Calculated properties

1. delta-Ga2O3, (111) facet: r2SCAN+U IP 7.18 eV
2. Zn3BN3 (P63/m, no. 176): r²SCAN volume 12.2 Å3/atom
3. CrRu11AlGe11 (P3, no. 143), (2-1-11) facet: r²SCAN E_surf 1.93 J m-2
4. chalcopyrite MgSiP2 (I-42d, no. 122), neutral point defect V_Mg: r²SCAN M_tot(with vacancy) − M_tot(pristine) 0.00 μB
5. AlI3 (P21/c, no. 14): r2SCAN+rVV10 G 6 GPa, Young's modulus E 14 GPa
6. Li2Sc2Hf2N5 (P-3m1, no. 164): r²SCAN Wulff-averaged surface energy 0.79 J m-2, percentage of total facet area from the dominant form in the equilibrium morphology 60 %, flatness of the Wulff polyhedron 3.58, particle elongation (Gibbs–Wulff construction) 1, particle sphericity from the Wulff construction 0.66, formation energy ΔE_f for a 5 nm crystallite -1.687 eV atom⁻¹
7. Lu5Sc2NbSn16 (P-1): r²SCAN magnetization M 0.00 μB per atom
8. YSc4N5 (R-3m): TASK calculated E_gap 0.77 eV